First-principles data

With HSE06 hybrid DFT, we obtain for UNi2As2 (No. 129) a density of states within about 0.2 eV of the Fermi level of 0.311 states/eV per atom, a spin polarisation near the Fermi level of 24.00 % and a largest spin moment on one atom of 2.069 μB.

With DFT-LDA, we obtain for Ca4Ag2Ga (No. 166) a density of states within about 0.2 eV of the Fermi level of 0.551 states/eV per atom.

With HSE06 hybrid DFT, we obtain for the (100) face of K2NiF4-type Cs2AgF4 (No. 139) (11.1 Å slab) (remark: doubtful: the run may have ended in a false, metastable or unconverged electronic or spin state) a density of states within about 0.2 eV of the Fermi level of 0.254 states/eV per atom.

With PBEsol+SOC, we obtain for the (110) face of VPdAu (No. 107) (3.9 Å slab) a density of states within about 0.2 eV of the Fermi level of 1.090 states/eV per atom and a largest orbital moment on one atom, in size of 0.007 μB.

With MS-B86bl, we obtain for the (0001) face of IrPt3Sb8 (No. 148) (11.2 Å slab) (remark: doubtful) a density of states within about 0.2 eV of the Fermi level of 0.468 states/eV per atom.

With r2SCAN meta-GGA, we obtain for the (010) face of AuBi (No. 70) (9.1 Å slab) (remark: doubtful) a density of states within about 0.2 eV of the Fermi level of 0.459 states/eV per atom.

Calculations on the (100) face of UNCl (No. 129) (11.4 Å slab) with PBEsol+SOC (remark: doubtful) yield a density of states within about 0.2 eV of the Fermi level of 1.584 states/eV per atom.

Calculations on the (10-10) face of Mg3Ir2CuIn3 (No. 189) (13.2 Å slab) with r2SCAN meta-GGA (remark: doubtful) yield a density of states within about 0.2 eV of the Fermi level of 0.373 states/eV per atom.

With HSEsol, we obtain for Ni2Si (No. 59) a density of states within about 0.2 eV of the Fermi level of 0.234 states/eV per atom.

Calculations on Sc2Fe2CSn2 (No. 12) with vdW-DF yield a density of states within about 0.2 eV of the Fermi level of 0.612 states/eV per atom, a spin polarisation near the Fermi level of 1.77 % and a largest spin moment on one atom of 2.278 μB.

Calculations on PtNi4 (I4/m) with PBEsol+SOC yield a density of states within about 0.2 eV of the Fermi level of 1.578 states/eV per atom, a largest spin moment on one atom of 0.626 μB and a largest orbital moment on one atom, in size of 0.106 μB.

Calculations on Zr3MoAl2N2 (No. 156) with GGA-PBEsol yield a density of states within about 0.2 eV of the Fermi level of 0.377 states/eV per atom, a shear modulus (Hill average) of 103.4 GPa, a Young's modulus (Hill average) of 255.0 GPa, an elastic constant C11 of 281.3 GPa, an elastic constant C12 of 85.59 GPa and an elastic constant C13 of 106.7 GPa.

Calculations on the (110) face of PdZn5 (No. 38) (3.5 Å slab) with GGA-PBEsol (remark: doubtful) yield a density of states within about 0.2 eV of the Fermi level of 0.365 states/eV per atom.

With GGA-PBEsol, we obtain for the (001) face of Zr6Zn5In (No. 71) (13.1 Å slab) a density of states within about 0.2 eV of the Fermi level of 0.931 states/eV per atom.

With r2SCAN meta-GGA, we obtain for Ni3Si4 (No. 12) a density of states within about 0.2 eV of the Fermi level of 0.316 states/eV per atom.

Calculations on the (110) face of In5Sn6 (No. 12) (5.4 Å slab) with HISS yield a density of states within about 0.2 eV of the Fermi level of 0.399 states/eV per atom.

Calculations on the (010) face of TiMo2NbC4 (No. 12) (7.7 Å slab) with WC yield a density of states within about 0.2 eV of the Fermi level of 0.571 states/eV per atom.

Calculations on the (001) surface of Ca2Pd6Ga (C2/m) (11.7 Å film) with DFT-LDA yield a density of states within about 0.2 eV of the Fermi level of 0.381 states/eV per atom.

Calculations on SrIr2Si2 (No. 129) with r2SCAN meta-GGA yield a density of states within about 0.2 eV of the Fermi level of 0.420 states/eV per atom.

Calculations on the (110) face of HfPdCuGa (No. 216) (8.8 Å slab) with HLE17 yield a density of states within about 0.2 eV of the Fermi level of 0.662 states/eV per atom.

Calculations on the (110) face of TiCoNiZn (No. 216) (10.2 Å slab) with GGA-PBEsol yield a density of states within about 0.2 eV of the Fermi level of 0.693 states/eV per atom.

Calculations on the (100) face of CaRu2C2 (No. 139) (7.5 Å slab) with HISS+SOC yield a density of states within about 0.2 eV of the Fermi level of 0.174 states/eV per atom.

With r2SCAN meta-GGA, we obtain for the (10-10) face of Sc6AgTe2 (No. 189) (6.7 Å slab) a density of states within about 0.2 eV of the Fermi level of 1.324 states/eV per atom.

With r2SCAN+SOC, we obtain for the (100) face of Pd4AuSn (No. 12) (4.2 Å slab) a density of states within about 0.2 eV of the Fermi level of 0.695 states/eV per atom.

Calculations on the (101) face of K2RuCl4Br2 (No. 139) (11.4 Å slab) with DFT-LDA yield a density of states within about 0.2 eV of the Fermi level of 0.679 states/eV per atom, a spin polarisation near the Fermi level of -99.37 % and a largest spin moment on one atom of 1.404 μB.

With TM, we obtain for the (100) face of Au4In (No. 87) (6.6 Å slab) (remark: doubtful) a density of states within about 0.2 eV of the Fermi level of 0.239 states/eV per atom.

Calculations on Ta5Mo2 (No. 12) with r2SCAN meta-GGA yield a density of states within about 0.2 eV of the Fermi level of 0.846 states/eV per atom.

With DFT-LDA, we obtain for a (100)-oriented film of WRh2Cu (~8 Å thick ({110} of the parent tetragonal lattice)) a density of states within about 0.2 eV of the Fermi level of 1.038 states/eV per atom.

With HSE03, we obtain for the (110) face of TiRhCu (No. 107) (11.1 Å slab) a density of states within about 0.2 eV of the Fermi level of 0.494 states/eV per atom.

With GGA-PBEsol, we obtain for the (101) surface of NiAuIn4 (P4/mmm) (11.0 Å film) a density of states within about 0.2 eV of the Fermi level of 0.572 states/eV per atom.

With rVV10, we obtain for a sheet of CuZnBi (Cmcm) (2 layers) a density of states within about 0.2 eV of the Fermi level of 0.283 states/eV per atom.

Calculations on the (10-10) face of Pd2Te3 (No. 164) (14.2 Å slab) with HSE06 hybrid DFT yield a density of states within about 0.2 eV of the Fermi level of 0.228 states/eV per atom.